According to r2SCAN+rVV10, rhombohedral Bi [R$\bar{3}$m, rhombohedral] has a total magnetic moment per atom of 0.00 μB/atom.

At the r2SCAN meta-GGA level, AcCuIn$_{4}$ [Cmcm, orthorhombic] shows a total magnetic moment per atom of 0.00 μB/atom.

At the HSE06 hybrid DFT level, SrTb$_{2}$Se$_{4}$ [Pnma, orthorhombic] (remark: 4f moments left out) shows a total magnetic moment per atom of 0.00 μB/atom.

According to r2SCAN meta-GGA, LaGaTeO$_{6}$ [P$\bar{3}$1c, trigonal] has a total magnetic moment per atom of 0.00 μB/atom.

At the r2SCAN+rVV10 level, Pb3TeSe2 [P-3m1] shows a total magnetic moment per atom of 0.00 μB/atom.

According to HSE06 hybrid DFT, MoSiO$_{5}$ [C2/c, monoclinic] has a total magnetic moment per atom of 0.00 μB/atom.

According to r2SCAN meta-GGA, Bi15Mg32AsO72 [P3] has a total magnetic moment per atom of 0.00 μB/atom.

According to r2SCAN meta-GGA, Y6Mg5Sn [Cmmm] has a total magnetic moment per atom of 0.00 μB/atom.

According to r2SCAN meta-GGA, Ba4CaCuSi8B4O28 [Fmm2] (remark: the magnetic order is undecided) has a total magnetic moment per atom of 0.02 μB/atom.

According to r2SCAN+rVV10, Tl$_{2}$Ag$_{2}$TiS$_{4}$ [P4$_{2}$/mcm, tetragonal] has a total magnetic moment per atom of 0.00 μB/atom.

At the vdW-DF-cx level, Ta$_{3}$Te$_{2}$ [I4/mmm, tetragonal] shows a total magnetic moment per atom of 0.00 μB/atom.

According to r2SCAN meta-GGA, Dy$_{3}$HfN$_{4}$ [Cmmm, orthorhombic] (remark: 4f moments left out) has a total magnetic moment per atom of 0.00 μB/atom.